1. Mg2Ti3GaO8 [R-3m], on the lattice of Mg2Al3GaO8: optPBE-vdW DOS near E$_{F}$ (about ±0.4 eV) 0.442 states/eV per atom
2. Au2 Co1 Ni3 Sn8 [Pm, no. 6], cell parameters taken from CoPd$_{3}$Au$_{2}$Sn$_{8}$: GAM DOS near E$_{F}$ (about ±0.4 eV) 0.468 states/eV per atom
3. Ba1 Bi1 O6 Pt1 [P$\bar{3}$1m, no. 162]: TM (remark: doubtful: the average over energy may be far from the value at the Fermi level itself, and can even change the other way) DOS near E$_{F}$ (about ±0.4 eV) 0.333 states/eV per atom
4. Te3 Y8 [R$\bar{3}$m, no. 166]: PBEsol DOS near E$_{F}$ (about ±0.4 eV) 1.129 states/eV per atom
5. Ca4 Ge1 Ni4 Si3 [R3, no. 146], ε$_{biax}$ = +1.5% in the (0001) plane: OFR2 DOS near E$_{F}$ (about ±0.4 eV) 0.389 states/eV per atom
6. VWTa₂Se₈ [P3m1, no. 156], constrained to the Ta₂WVS₈ lattice: HSE06 (remark: doubtful) DOS near E$_{F}$ (about ±0.4 eV) 0.268 states/eV per atom, spin polarisation in the vicinity of the Fermi level 1.59 %
7. InBi [P2/m], P2/m order with 50% unlike pairs: HSE06 DOS near E$_{F}$ (about ±0.4 eV) 0.393 states/eV per atom
8. C10H8Cl2AgI2N2 [P-1], -3.6% biaxial strain in the (001) plane: LDA DOS near E$_{F}$ (about ±0.4 eV) 0.112 states/eV per atom
9. B12 Pu1 [Fm$\bar{3}$m, no. 225], [001] axis strained uniaxially by +2%: LDA DOS near E$_{F}$ (about ±0.4 eV) 0.297 states/eV per atom, spin polarisation in the vicinity of the Fermi level 33.14 %, maximum local spin moment 4.196 Bohr magnetons
10. Co1 Ge2 Hf2 Ni1 Si2 [P1, no. 1], ordered P1 structure with 38% unlike-atom pairs: optPBE-vdW DOS near E$_{F}$ (about ±0.4 eV) 0.390 states/eV per atom
11. As2 Ga2 In5 Sb5 [R3m, no. 160], at 3 GPa: r2SCAN DOS near E$_{F}$ (about ±0.4 eV) 0.043 states/eV per atom
12. Ba4 O8 Ru1 Ti1 [Cmmm, no. 65], [010] axis strained uniaxially by -1.5%: PBEsol DOS near E$_{F}$ (about ±0.4 eV) 0.263 states/eV per atom, spin polarisation in the vicinity of the Fermi level -89.97 %, maximum local spin moment 1.306 Bohr magnetons, strain energy E$_{s}$ 1.744 meV per atom, longitudinal stress in uniaxial tension (+) or compression (−) -2.476 GPa
13. C3 Nb5 Ta1 Te6 [Cm, no. 8], cell parameters taken from TaNb$_{5}$C$_{3}$Se$_{6}$: HSE03 DOS near E$_{F}$ (about ±0.4 eV) 0.237 states/eV per atom
14. S3 Se1 Te4 Ti4 [P3m1, no. 156], cell parameters taken from Mo$_{4}$S$_{3}$SeTe$_{4}$: rev-vdW-DF2 (remark: doubtful) DOS near E$_{F}$ (about ±0.4 eV) 0.858 states/eV per atom
15. Al2 Co6 Mg3 Si1 [Immm, no. 71], at 4.5 GPa: LDA DOS near E$_{F}$ (about ±0.4 eV) 0.642 states/eV per atom
16. Ba2 Ir1 O6 Sc1 [P4/mmm, no. 123], ordered P4/mmm structure with 67% unlike-atom pairs: TM (remark: doubtful: the run may have ended in a false, metastable or unconverged electronic or spin state) DOS near E$_{F}$ (about ±0.4 eV) 0.549 states/eV per atom, maximum local spin moment 0.002 Bohr magnetons
17. Au1 Co1 Cu4 Sn6 [P$\bar{3}$m1, no. 164], at 20 GPa: r2SCAN DOS near E$_{F}$ (about ±0.4 eV) 0.324 states/eV per atom
18. NbSn3Se8 [P3m1]: HSE06 (remark: doubtful: the average over energy may be far from the value at the Fermi level itself, and can even change the other way) DOS near E$_{F}$ (about ±0.4 eV) 0.161 states/eV per atom
19. Bi2 In1 Se4 [Pbam, no. 55], cell parameters taken from InBi$_{2}$S$_{4}$: PBEsol DOS near E$_{F}$ (about ±0.4 eV) 0.370 states/eV per atom
20. Mo1 Nb1 Se1 Te3 [P3m1, no. 156]: SOGGA DOS near E$_{F}$ (about ±0.4 eV) 0.524 states/eV per atom, spin polarisation in the vicinity of the Fermi level -1.70 %, maximum local spin moment 0.162 Bohr magnetons
21. ordered Mn$_{8}$Sn$_{0.5}$Ge$_{0.5}$ [C2/m, no. 12]: r2SCAN DOS near E$_{F}$ (about ±0.4 eV) 1.066 states/eV per atom
22. Ir1 Mn1 Zn4 [C2/m, no. 12], [100] axis strained uniaxially by +0.5%: HSE06 DOS near E$_{F}$ (about ±0.4 eV) 0.164 states/eV per atom, maximum local spin moment 4.261 Bohr magnetons
23. Al1 As1 B5 P5 [P3m1, no. 156], [11$\bar{2}$0] axis strained uniaxially by +3%: vdW-DF-cx DOS near E$_{F}$ (about ±0.4 eV) 0.058 states/eV per atom
24. Pu1 Si3 [P4/mmm, no. 123]: r2SCAN DOS near E$_{F}$ (about ±0.4 eV) 0.672 states/eV per atom, maximum local spin moment 4.821 Bohr magnetons